DFT results

K3SbI (C2/m, #12) was studied in r2SCAN+rVV10, where its magnetization M equals 0.0 μB/atom.
Ta3Rb2S6 (P-62m, #189) (no spin) was studied in r2SCAN+rVV10, where its mean atomic volume equals 22 Å³/atom.
Within r2SCAN+rVV10, La3AsS3 (C2, #5) is found to have a mean atomic volume of 25 Å³/atom.
BiPtCaLi (F-43m, #216) was studied in r²SCAN, where its ρ equals 9.19 g/cm^3, its energy above the convex hull of competing phases equals 140 meV/atom, its crystal binding energy relative to isolated atoms equals 3.63 eV per atom and its DOS(E_F) equals 0.08 per eV per atom.
PtRb2As2 (Cmcm, #63) was studied in HSE06, where its calculated electronic band gap equals 1.2 eV.
Within PBEsol, SiC: 4H-SiC with 3 O added and 1 C removed, in charge state +2, structure f5bfc2 is found to have an energy referenced to the starting point of -2.30 eV.
BN: monolayer hexagonal BN with 2 C and 2 O added, structure 7c6a8a was studied in r²SCAN, where its energy referenced to the starting point equals -1.88 eV.
Sc3RuPt2Sn3 (P-62m) was studied in r²SCAN, where its magnetization M equals 0.0 μB/atom.
Mg-MOF-74 with Ca substituted at 1 of the six metal sites and H on the linker rings was studied in r2SCAN-D4, where its binding energy E_b of adsorbed PH3 equals 61.3 kJ mol⁻¹, its ρ equals 0.918 g/cm^3, its maximum cavity diameter equals 11.1 Å and its limiting pore aperture equals 10 Å.
thorium monotelluride (Fm-3m, #225) was studied in r²SCAN, where its ρ equals 9.46 g/cm^3, its crystal binding energy relative to isolated atoms equals 5.27 eV per atom and its DOS(E_F) equals 0.811 per eV per atom. In the lab, ThTe (CsCl type, Pm-3m) shows a density of 10.61 g/cm³ (X-ray density).
chalcopyrite zinc tin antimonide was studied in HSE06, where its calculated electronic band gap equals 0.6 eV. Measurements on it find a band gap of 0.4 eV (chalcopyrite).
Within r2SCAN+rVV10, a (331)-oriented surface of PbInPtLi (F-43m, #216) is found to have an E_surf of 0.6 J/m2.
Within golden rule on k·p from HSE with spin-orbit coupling, exact exchange interpolated by composition, AlIn3Sb4 subjected to a strain of +1.15% is found to have a bimolecular radiative recombination coefficient B of 1.29 10⁻¹⁰ cm³/s.
HfO2: the (−111) surface of monoclinic HfO2 with 1 O and 4 H added, structure 5bc45d was studied in PBEsol, where its energy referenced to the starting point equals -1.59 eV.
YTeCl (Pmmn, #59) was studied in vdW-DF-cx, where its ρ equals 4.30 g/cm^3 and its energy above the convex hull of competing phases equals 50 meV/atom.
Within optB86b-vdW, the (201) surface of Cu2CdI4 (C2/m) is found to have an E_surf of 0.2 J/m2.